First-principles data

With ωB97M-V/C-PCM//B3LYP-D4, we obtain for Si-N bond breaking by H2O (aqueous, Si3N4 cluster model SiF$_3$-NHSi(NH$_2$)$_3$) (3 further explicit waters, in pure water, associative path) (remark: this method missed its lab check; the vibrations don't confirm a saddle) a G$_{rel}$ of the 1st TS (forming Si–O bond, 25 °C, zero at separated reactants) of 26.7 kJ mol⁻¹. Calculations on the aqueous cleavage of the Ge-O bond of Ge(OH)F2-OSiH3 (a cluster model of SiGe's oxide) by HF2⁻ (3 further explicit waters, etchant at 1 mol/L, associative path) with r2SCAN-D4/SMD//B3LYP-D4 (remark: this method missed its lab check; in ωB97M-V/SMD it lies below a neighboring minimum, so is no barrier from that side) yield an activation free energy ΔG‡ from the isolated reactants to TS1 at 25 °C (H transfer with formation of the Ge-F bond) of 8.9 kJ mol⁻¹ and a relative Gibbs energy of the third transition state (hydrogen transfer, 25 °C, separated reactants = 0) of -61.9 kJ mol⁻¹. Calculations on the aqueous oxidation of the Si-Ge bond of Si(OH)3-Ge(GeH3)3 (a cluster model of SiGe) by H2O2 (3 further explicit waters, etchant at 1 mol/L, multistep oxidation) with r2SCAN-D4/SMD//B3LYP-D4 (remark: this method missed its lab check; in ωB97M-V/SMD it lies below a neighboring minimum, so is no barrier from that side) yield an activation free energy ΔG‡ from the isolated reactants to TS1 at 25 °C (H transfer with formation of the Si-O bond) of 52.7 kJ mol⁻¹. Calculations on the aqueous oxidation of the Si-Ge bond of Si(OH)2-Ge on an edge of a ten-atom cage cut from silicon and capped with H, as on a (100) face, with Si elsewhere (a cluster model of SiGe) by H2O2 (3 further explicit waters, etchant at 1 mol/L, multistep oxidation) with LC-ωPBE-D3(BJ)/SMD//B3LYP-D4 (remark: this method missed its lab check; in ωB97M-V/SMD it lies below a neighboring minimum, so is no barrier from that side) yield an activation free energy ΔG‡ from the isolated reactants to TS1 at 25 °C (H transfer with formation of the Si-O bond) of 64.1 kJ mol⁻¹. With ωB97M-V/SMD//B3LYP-D4, we obtain for the hydrolytic Si-O bond cleavage in SiH$_2$(SiH$_3$)-OH, representing silicon, by water in water (3 further explicit waters, in pure water, associative path) (remark: this method missed its lab check; in ωB97M-V/SMD it lies below a neighboring minimum, so is no barrier from that side) a free energy of TS1 with respect to the isolated reactants at 25 °C (Si–O formation with 2 H transfers) of 92.5 kJ mol⁻¹ and a free energy at 25 °C of the transition state TS2 for Si–O cleavage with 2-fold H transfer relative to the reactants at infinite separation of 91.9 kJ mol⁻¹. Calculations on Si(OH)F$_2$-CH$_2$SiH$_3$ Si-C bond oxidation by aqueous H$_2$O$_2$, cluster model of SiC or SiCO (3 further explicit waters, etchant at 1 mol/L, multistep oxidation) with ωB97M-V/C-PCM//B3LYP-D4 (remark: this method missed its lab check; in ωB97M-V/SMD it lies below a neighboring minimum, so is no barrier from that side) yield an activation free energy ΔG‡ from the isolated reactants to TS1 at 25 °C (H transfer with formation of the Si-O bond) of 58.3 kJ mol⁻¹. With PBE0-D3(BJ)/SMD//B3LYP-D4, we obtain for H$_3$O⁺-promoted hydrolysis of the Ge–O bond of the SiGe oxide model cluster Ge(OH)$_3$-OSiH$_3$ in water (2 further explicit waters, etchant at 1 mol/L, associative path) (remark: this method missed its lab check; in ωB97M-V/SMD it lies below a neighboring minimum, so is no barrier from that side; probably too high, as the hydronium must stay beside the bond) an activation free energy ΔG‡ from the isolated reactants to TS1 at 25 °C (H transfer with formation of the Ge-O bond) of 35.0 kJ mol⁻¹. With ωB97M-V/C-PCM//B3LYP-D4, we obtain for wet-etch cleavage of the Si-C bond of SiF$_3$-CH$_2$NH$_2$ by HF$_2$⁻ in water (cluster stand-in for an as-deposited or plasma-exposed low-k film) (3 further explicit waters, etchant at 1 mol/L, associative path) (remark: this method missed its lab check; no saddle was found, so a constrained structure stands in for it) a G$_{rel}$ of the 1st TS (forming Si–F bond, 25 °C, zero at separated reactants) of 28.5 kJ mol⁻¹. With LC-ωPBE-D3(BJ)/SMD//B3LYP-D4, we obtain for Ge–Si bond oxidation by peracetic acid in water (Ge(OH)F$_2$–SiH$_3$ cluster model of SiGe) (3 further explicit waters, etchant at 1 mol/L, multistep oxidation) (remark: this method missed its lab check; no saddle was found, so a constrained structure stands in for it) a Gibbs energy of the first transition state relative to the separated reactants (Si-O forms, Ge-Si breaks and 2 H transfers, 25 °C) of 32.0 kJ/mol. Calculations on the aqueous cleavage of the Si-Si bond of Si(SiH3)3-SiH3 (a cluster model of silicon) by water (helped by H3PO4) (3 further explicit waters, etchant at 1 mol/L, associative path) with ωB97M-V/C-PCM//B3LYP-D4 (remark: this method missed its lab check; in ωB97M-V/SMD it lies below a neighboring minimum, so is no barrier from that side) yield a free energy of TS1 with respect to the isolated reactants at 25 °C (Si–O formation with 2 H transfers) of 162.0 kJ mol⁻¹ and a TS3 Gibbs energy vs. free reactants (2 H transfers, 25 °C) of 170.2 kJ mol⁻¹. Calculations on the aqueous cleavage of the Ge-Si bond of GeH(SiH3)(OH)-SiH3 (a cluster model of SiGe) by F⁻ with NH4⁺ (3 further explicit waters, etchant at 1 mol/L, its parts already together, direct path with no adduct) with PBE0-D3(BJ)/SMD//B3LYP-D4 (remark: this method missed its lab check; no saddle was found, so a constrained structure stands in for it) yield a Gibbs free energy change from the isolated reactants to the first transition state, where the germanium–fluorine bond forms and the germanium–silicon bond breaks, at 25 °C of 136.2 kJ mol⁻¹. Calculations on aqueous-phase Si–N bond breaking by H3PO4 in silicon nitride modeled by the SiF3-NHSi(OH)3 cluster (extra explicit waters: 3, etchant: 1 M, mechanism: associative) with LC-ωPBE-D3(BJ)/SMD//B3LYP-D4 (remark: this method missed its lab check; the vibrations don't confirm a saddle) yield a G$_{rel}$ of the 1st TS (forming Si–O bond, 25 °C, zero at separated reactants) of 25.5 kJ mol⁻¹. Calculations on the aqueous SiH$_2$F-SiH$_3$ + H$_3$O⁺ reaction (acid hydrolysis of the Si–Si bond in a cluster model of silicon) (3 further explicit waters, etchant at 1 mol/L, associative path) with ωB97M-V/SMD//B3LYP-D4 (remark: this method missed its lab check; no saddle was found, so a constrained structure stands in for it; probably too high, as the hydronium must stay beside the bond) yield a G$_{rel}$ of the 1st TS (forming Si–O bond, 25 °C, zero at separated reactants) of 53.7 kJ mol⁻¹. With r2SCAN-D4/SMD//B3LYP-D4, we obtain for Ge–Sn bond oxidation by peracetic acid in water (Ge(OH)$_3$–SnH$_3$ cluster model of GeSn) (3 further explicit waters, etchant at 1 mol/L, multistep oxidation) (remark: this method missed its lab check; a structure keeps a stray imaginary mode) a G$_{rel}$ of the 1st TS (forming Ge–O bond, 25 °C, zero at separated reactants) of 69.1 kJ mol⁻¹. Calculations on HF-induced splitting of Al(OH)F(H$_2$O)-OAl(OH)$_2$(H$_2$O) (Al$_2$O$_3$ model cluster) at its Al–O bond under aqueous conditions (3 further explicit waters, etchant at 1 mol/L, a path on which the metal first binds the new group) with PBE0-D3(BJ)/SMD//B3LYP-D4 (remark: this method missed its lab check; includes the metal's uptake of water; the metal may hold too few waters; forms with a further bridge, which can be much lower, were left out) yield a G$_{rel}$ of the 1st TS (forming Al–F bond, 25 °C, zero at separated reactants) of 3.2 kJ mol⁻¹. With ωB97M-V/C-PCM//B3LYP-D4, we obtain for Ge–Sn bond cleavage in GeH$_2$(OH)-SnH$_3$ (a cluster model of GeSn) by F⁻ in aqueous solution (3 further explicit waters, etchant at 1 mol/L, direct path with no adduct) (remark: this method missed its lab check) a Gibbs energy of the first transition state relative to the separated reactants (Ge-F forms, Ge-O forms and Ge-Sn breaks, 25 °C) of 90.9 kJ/mol, a relative Gibbs energy ΔG of the intermediate (bond cleaved, incoming group bound to the central atom, 25 °C, separated reactants as zero) of 60.0 kJ mol⁻¹ and a ΔG‡(TS2, H transfer) measured from the separated reactants at 25 °C of 100.9 kJ mol⁻¹. With ωB97M-V/C-PCM//B3LYP-D4, we obtain for the aqueous cleavage of the Ge-Si bond of GeH2F-SiH3 (a cluster model of SiGe) by OH⁻ (3 further explicit waters, etchant at 1 mol/L, associative path) (remark: this method missed its lab check; no saddle was found, so a constrained structure stands in for it; in ωB97M-V/SMD it lies below a neighboring minimum, so is no barrier from that side) a G$_{rel}$ of the 1st TS (forming Ge–O bond, 25 °C, zero at separated reactants) of 30.6 kJ mol⁻¹. Calculations on the aqueous oxidation of the Si-Ge bond of SiH2-Ge on an edge of a ten-atom cage cut from silicon and capped with H, as on a (100) face, with Si elsewhere (a cluster model of SiGe) by H2O2 (3 further explicit waters, etchant at 1 mol/L, multistep oxidation) with ωB97M-V/C-PCM//B3LYP-D4 (remark: this method missed its lab check; in ωB97M-V/SMD it lies below a neighboring minimum, so is no barrier from that side) yield a free energy of TS1 with respect to the isolated reactants at 25 °C (Si–O formation with 2 H transfers) of 104.0 kJ mol⁻¹. With PBE0-D3(BJ)/SMD//B3LYP-D4, we obtain for the aqueous cleavage of the Si-Ge bond of SiH(OH)2-GeH3 (a cluster model of SiGe) by water (helped by H3PO4) (3 further explicit waters, etchant at 1 mol/L, associative path) (remark: this method missed its lab check; in ωB97M-V/SMD it lies below a neighboring minimum, so is no barrier from that side) an activation free energy ΔG‡ from the isolated reactants to TS1 at 25 °C (H transfer with formation of the Si-O bond) of 70.3 kJ mol⁻¹ and a relative Gibbs energy of the third transition state (hydrogen transfer, 25 °C, separated reactants = 0) of 51.1 kJ mol⁻¹. With ωB97M-V/SMD//B3LYP-D4, we obtain for the oxidative attack of aqueous HO$_2$⁻ on the Si–Ge bond of the Si(OH)F$_2$–GeH$_3$ cluster model of SiGe (3 further explicit waters, etchant at 1 mol/L, multistep oxidation) (remark: this method missed its lab check; no saddle was found, so a constrained structure stands in for it) a G$_{rel}$ of the 1st TS (forming Si–O bond, 25 °C, zero at separated reactants) of 14.7 kJ mol⁻¹. Calculations on MoO$_3$ etching in water (cluster MoO$_2$(OH)-OMoO$_2$OH, Mo-O bond broken by 2 HF) (3 further explicit waters, etchant at 1 mol/L, its parts already together, a path on which the metal first binds the new group) with r2SCAN-D4/SMD//B3LYP-D4 (remark: this method missed its lab check; includes the metal's uptake of water; the metal may hold too few waters; forms with a further bridge, which can be much lower, were left out) yield a G$_{rel}$ of the 1st TS (forming Mo–F bond, 25 °C, zero at separated reactants) of 17.5 kJ mol⁻¹, a free energy of intermediate 1 (bond not yet cleaved, new ligand other than water bound to the metal) at 25 °C with respect to the separated reactants of -16.0 kJ mol⁻¹ and a Gibbs free energy of TS3 (Mo-O bond cleavage) relative to the separated reactants at 25 °C of 0.8 kJ mol⁻¹. Calculations on the aqueous cleavage of the Zn-O bond of Zn(OH)(H2O)2-OIn(OH)2(H2O) (a cluster model of an oxide of In, Ga, Zn or Sn, such as IGZO or ITO) by HF2⁻ (3 further explicit waters, etchant at 1 mol/L, a path on which the metal first binds the new group) with LC-ωPBE-D3(BJ)/SMD//B3LYP-D4 (remark: this method missed its lab check; includes the metal's uptake of water; the metal may hold too few waters; forms with a further bridge, which can be much lower, were left out) yield a G$_{rel}$ of the 1st TS (forming Zn–F bond, 25 °C, zero at separated reactants) of 1.1 kJ mol⁻¹, a ΔG of the intermediate vs. separated reactants (bond intact, new ligand other than H2O on the metal, 25 °C) of -30.1 kJ mol⁻¹, a G(TS2) − G(separated reactants) for the Zn–O bond-breaking step at 25 °C of 1.8 kJ mol⁻¹ and a G$_{rel}$ of the product complex (25 °C, reference: infinitely separated reactants) of -21.3 kJ mol⁻¹. Calculations on Si–N bond cleavage by aqueous OH⁻ in the silicon nitride cluster model SiF$_3$-N(SiH$_3$)$_2$ (1 further explicit water, etchant at 1 mol/L, associative path) with DLPNO-CCSD(T)/CBS//B3LYP-D4 plus ωB97M-V/SMD solvation (remark: this method missed its lab check; no saddle was found, so a constrained structure stands in for it; with so few waters the separated reactants lie too high, so the etchant seems too reactive) yield an activation free energy ΔG‡ from the isolated reactants to TS1 at 25 °C (H transfer with formation of the Si-O bond) of 32.2 kJ mol⁻¹. Calculations on aqueous hydrolysis of SiH$_3$-OH at the Si–O linkage (3 further explicit waters, in pure water, associative path) with r2SCAN-D4/SMD//B3LYP-D4 (remark: this method missed its lab check; in ωB97M-V/SMD it lies below a neighboring minimum, so is no barrier from that side) yield a free energy of TS1 with respect to the isolated reactants at 25 °C (Si–O formation with 2 H transfers) of 77.1 kJ mol⁻¹ and a free energy at 25 °C of the transition state TS2 for Si–O cleavage with 2-fold H transfer relative to the reactants at infinite separation of 76.6 kJ mol⁻¹.